[r2SCAN meta-GGA] amorphous InGaZnO₄ with a low mass density of 4.75 g cm⁻³, Ga atom (bonded to 4 O; 3.39 Å from the defect) at an O vacancy (charge +2; the missing O was bonded to 2 In and 1 Ga; nearest metals In at 1.9 Å, In at 2.5 Å, Ga at 2.7 Å, Ga at 3.4 Å and In at 3.8 Å) (remark: such values missed their lab check; a learned potential made the glass): ⁷¹Ga NMR quadrupolar coupling parameter C_Q = -16.5 MHz, quadrupolar asymmetry parameter ηQ = 0.47